Calculated properties

HSE06 hybrid DFT gives MnNBr3 (C2/m) a computed least direct gap of 1.60 eV. HSE06 hybrid DFT gives RbMg(CO₃)F (P6̄2m) a computed least direct gap of 6.80 eV and a computed band gap with spin-orbit coupling of 6.78 eV. HSE06 hybrid DFT gives C₅H₆N₃NaO₇ (P2₁/m) a computed least direct gap of 3.30 eV and a computed band gap with spin-orbit coupling of 3.28 eV. HSE06 hybrid DFT gives Cs₃Sr₂PbBr₉ (P3̄m1) a computed least direct gap of 4.94 eV, a computed band gap with spin-orbit coupling of 4.13 eV and a computed least direct gap with spin-orbit coupling of 4.20 eV. r2SCAN meta-GGA predicts that Rb3Nb5O14 (P31m) has a computed least direct gap of 3.54 eV. HSE06 hybrid DFT predicts that Mn3O5 (P-1) has a computed least direct gap of 0.21 eV. HSE06 hybrid DFT predicts that double perovskite Ba₂MgTeO₆ has a computed least direct gap of 3.94 eV, a computed band gap with spin-orbit coupling of 3.94 eV and a computed least direct gap with spin-orbit coupling of 3.94 eV. Experimentally, Al2SiO5 (Pnnm) has a band gap of 9.2 eV (andalusite, 300 K, normal-incidence specular reflectance). HSE06 hybrid DFT predicts that andalusite (Al₂SiO₅) has a computed least direct gap of 6.83 eV and a computed band gap with spin-orbit coupling of 6.83 eV. In experiments on AgIO3 (Pca21), the band gap is 3.4 eV (approximate value). HSE06 hybrid DFT predicts that AgIO3 (Pbca) has a computed least direct gap of 3.90 eV, a computed band gap with spin-orbit coupling of 3.78 eV and a computed least direct gap with spin-orbit coupling of 3.85 eV. r2SCAN+rVV10 predicts that K₂MgSnCl₆ (P2₁/c) has a computed least direct gap of 3.89 eV and a computed band gap with spin-orbit coupling of 3.64 eV. HSE06 hybrid DFT gives CsBiCdCl₆ (P312) a computed least direct gap of 5.11 eV, a computed band gap with spin-orbit coupling of 3.87 eV and a computed least direct gap with spin-orbit coupling of 3.89 eV. HSE06 hybrid DFT predicts that SrSO₄ (Pnma) has a computed least direct gap of 7.91 eV and a computed band gap with spin-orbit coupling of 7.75 eV. r2SCAN+rVV10 gives RbNaSrCl₄ (P2₁/m) a computed least direct gap of 5.29 eV. HSE06 hybrid DFT gives TlTbMgBr₆ (P3̄1c) (remark: 4f levels left out) a computed least direct gap of 4.47 eV, a computed band gap with spin-orbit coupling of 4.34 eV and a computed least direct gap with spin-orbit coupling of 4.34 eV. HSE06 hybrid DFT predicts that Pb₂ZnO₂I₂ (C2/m) has a computed least direct gap of 3.23 eV, a computed band gap with spin-orbit coupling of 2.77 eV and a computed least direct gap with spin-orbit coupling of 2.80 eV. HSE06 hybrid DFT predicts that C₁₂H₁₂ClFN₂O₃ (P1̄) has a computed least direct gap of 2.98 eV and a computed band gap with spin-orbit coupling of 2.87 eV. HSE06 hybrid DFT gives LiNbFeGe (F4̄3m) a computed least direct gap of 2.04 eV and a computed band gap with spin-orbit coupling of 1.24 eV. HSE06 hybrid DFT predicts that AuAsAt (P1̄) has a computed least direct gap of 1.17 eV, a computed band gap with spin-orbit coupling of 0.67 eV and a computed least direct gap with spin-orbit coupling of 0.98 eV. HSE06 hybrid DFT predicts that C₁₄H₁₃Cl₂NO₃ (P1̄) has a computed least direct gap of 3.31 eV and a computed band gap with spin-orbit coupling of 3.31 eV. r2SCAN meta-GGA predicts that FrNb(AsO4)2 (C2/m) has a computed least direct gap of 3.12 eV, a computed band gap with spin-orbit coupling of 3.09 eV and a computed least direct gap with spin-orbit coupling of 3.09 eV. HSE06 hybrid DFT gives Ti₃NbO₈ (C2/m) a computed least direct gap of 1.10 eV. HSE06 hybrid DFT gives Ca₂CdUS₆ (R3) a computed least direct gap of 2.34 eV, a computed band gap with spin-orbit coupling of 2.03 eV and a computed least direct gap with spin-orbit coupling of 2.16 eV. HSE06 hybrid DFT predicts that NiCr₂S₄ (Fd3̄m) has a computed least direct gap of 0.62 eV. GW (G₀W₀@r2SCAN) gives Sr₃Ge₂B₆O₁₆ (P1̄) a computed least direct gap of 8.15 eV, a quasiparticle weight at valence top of 0.81, a quasiparticle weight at conduction bottom of 0.86, a computed band gap with spin-orbit coupling of 8.05 eV and a computed least direct gap with spin-orbit coupling of 8.15 eV. HSE06 hybrid DFT gives KNaNpO3 (P21/m) a computed least direct gap of 2.96 eV. HSE06 hybrid DFT predicts that RbK2TlBr6 (R3) has a computed least direct gap of 2.99 eV, a computed band gap with spin-orbit coupling of 2.81 eV and a computed least direct gap with spin-orbit coupling of 2.87 eV. HSE06 hybrid DFT predicts that PbAlRuO₆ (P3̄1c) has a computed least direct gap of 1.91 eV. HSE06 hybrid DFT gives Bi4PdO7 (C2/m) a computed least direct gap of 1.84 eV, a computed band gap with spin-orbit coupling of 1.31 eV and a computed least direct gap with spin-orbit coupling of 1.79 eV. HSE06 hybrid DFT gives WP3O9 (Cc) a computed least direct gap of 3.61 eV. HSE06 hybrid DFT gives Ca₂MgAsP (Cmc2₁) a computed least direct gap of 2.24 eV and a computed band gap with spin-orbit coupling of 1.99 eV. HSE06 hybrid DFT gives LaMnF7 (P21/c) a computed least direct gap of 5.38 eV. r2SCAN+rVV10 gives C₃₂H₂₂Cd₂N₆O₁₄ (P1̄) a computed least direct gap of 2.32 eV.